Calculated properties

1. unsupported 2-cation-layer Hf0.5Zr0.5O2 (001) slab cleaved from the monoclinic P21/c phase, Hf and Zr on alternating planes, each surface covered with 2 H2O per 27 Å² cell: r2SCAN+rVV10 (remark: not checked against measurements) E − E_ref (ref.: bulk monoclinic P21/c with isolated H2O at 0 K) -33.3 meV per cation, bulk energy of the parent phase with respect to monoclinic P21/c bulk 0.4 meV per cation
2. isolated neutral Na–Cs atom pair, spin-polarized (unrestricted), lowest state found: scalar-relativistic r2SCAN net number of unpaired electrons at 0.2 Å 0.00, net number of unpaired electrons at 0.25 Å 0.00, net number of unpaired electrons at 0.3 Å 0.00, net number of unpaired electrons at 0.4 Å 2, net number of unpaired electrons at 0.45 Å 4, net number of unpaired electrons at 0.5 Å 4
3. cuprite dicopper oxide, Sn interstitial migration, path: the lowest for long-range travel, charge +2: HSE06 (remark: not checked against measurements) migration energy ΔE_m 0.59 eV
4. amorphous InGaZnO4 cooled from the melt at 270 K/ps, Zn atom (neighbours O at 1.87, 2.00 and 2.12 Å; H at 1.64 Å; nearest metal Ga at 2.95 Å; 1.64 Å from the defect) at interstitial H (charge -1; as H on metal; nearest metals Zn at 1.6 Å, In at 2.1 Å, Ga at 2.3 Å, Ga at 2.9 Å and Ga at 3.0 Å): r2SCAN (remark: not checked against measurements; a learned potential made the glass; usually not the lowest form at this charge; without the cell's charged background, about 0.2 eV higher per unit of positive charge; with the core hole its sign may differ) initial-state Zn 1s core-level binding energy shift relative to the Zn average in the defect-free film 0.41 eV, Zn 1s binding energy shift in the initial-state approximation, relative to the same atom without the defect -0.22 eV
5. β-Si3N4(0001) with 6.0 OH and 6.0 NH per nm², tricarbonyl(1,3-cyclohexadiene)ruthenium adsorbed, 1.50 nm² cell: HSE06-D3(BJ)//r2SCAN+rVV10 (remark: not checked against measurements; the slab has a lower form) non-dissociative adsorption energy (negative if bound) -0.68 eV
6. a-InZnO (In:Zn = 1:1), Zn atom (bonded to 5 O; 3.99 Å from the defect) at an O vacancy holding one H (charge +1; as H on metal; the missing O was bonded to 3 In and 1 Zn; nearest metals Zn at 1.9 Å, In at 2.2 Å, In at 2.6 Å, In at 2.7 Å and Zn at 2.7 Å): r2SCAN (remark: such values missed their lab check; a learned potential made the glass) ⁶⁷Zn C_Q 22.5 MHz, quadrupolar asymmetry parameter η_Q 0.06
7. NbIr3 (No. 221), at the r2SCAN equilibrium geometry: PBEsol + Boltzmann transport with a constant mean free path (remark: the same calculation in r2SCAN missed its lab check) normal Hall coefficient at 295 K (low field, negative for n-type conduction) 1.03 ×10⁻¹⁰ m³/C
8. diamond cubic elemental silicon, C-H pair (C_i–H_i), most favourable atomic arrangement for each defect charge: DD-r2SCAN relaxation volume ΔV_rel of the 0 charge state 9.5 Å³, lower bound over defect orientations of the formation energy change per unit tensile biaxial strain in the (001) plane, defect charge 0 -164 meV/%, maximum dE_f/dε over defect orientations for biaxial tensile strain in the (001) plane, charge state 0 97 meV/%, strain derivative of the defect formation energy for uniaxial stress along [110] (tensile strain positive), charge state 0, minimum over defect orientations -82 meV/%, maximum ∂E_form/∂ε over orientations, uniaxial tension along [110] with lateral relaxation, charge state 0 95 meV/%
9. reaction MoCp2Cl2* + Al(CH3)2* → MoCp2Cl* + Al(CH3)2Cl* on Mo(110): harmonic transition-state theory on optB88-vdW//rev-vdW-DF2 (remark: the same calculation in rev-vdW-DF2 missed its lab check on barriers; only an estimate, as no saddle converged) lg(k_f/s⁻¹) at 200 °C, site-normalised, unit coverages 0.2, lg(k_f/s⁻¹) at 300 °C, site-normalised, unit coverages 2.3, lg(k_f/s⁻¹) at 400 °C, site-normalised, unit coverages 3.8, log10(k_rev/s⁻¹) at 300 °C, per site at unit coverages -20.2
10. 2×1-reconstructed Ge(100) slab with both atoms of every dimer singly H-terminated, adsorbed product of the step Ge-H* + Hf(NMe2)4 → Ge-Hf(NMe2)3* + HNMe2, θ = 0.78 nm⁻²: r2SCAN on r2SCAN+rVV10 geometries (remark: the product may have lower forms) vacuum-level shift upon adsorption (vs. the adsorbate-free surface) -0.86 eV
11. the gas-phase dissociative ionization e⁻ + AsHBr → AsBr⁺ + H + 2 e⁻: r2SCAN-D4//ωB97X-D3(BJ) (remark: not checked against measurements) thermochemical onset at 0 K 11.56 eV
12. bond-breaking step that turns adsorbed CH3OH into adsorbed CH2OH plus hydrogen adatom on Ni/Si-terminated NiSi(111): RPBE//rev-vdW-DF2 (remark: not checked against measurements) reaction energy for separately adsorbed reactants and products -0.34 eV